First-principles data

CoAu5 intermetallic, thin film exposing the (101) face, film thickness ~11 Å, {331}-oriented with respect to the parent cubic axes, Zn in place of the outermost Au by HSE06 hybrid DFT (remark: doubtful) -> work function 4.37 eV
trigonal NbZrCGe [P-3m1], (11-20) slab, 8.1 Å slab by GGA-PBEsol -> work function 3.59 eV
tetragonal Y3Ru2Zn intermetallic [P4/mmm], (110) slab, 9.6 Å slab by GAM -> work function 3.43 eV
Sc4Pd2AuIn [R-3m], (11-20) surface, 11.8 Å film by SCAN+rVV10 -> work function 3.84 eV